At the PBEsol ΔSCF on r²SCAN+rVV10 geometries level, a surface Rh atom (bonded to 9 Rh, and to S of the adsorbate; 0.1 Å above the adsorbate-free surface's top heavy atom; one of 2 alike) beside intact adsorbed SF4 on clean Rh(111) surface (1.01 nm⁻² coverage) (remark: its lab check passed, but had no case like this) shows a core-level Rh 3d5/2 binding energy (from the Fermi level, calibrated to one measured line) of 306.92 eV and a core-level Rh 3d5/2 binding-energy shift (relative to the substrate's own line) of -0.30 eV.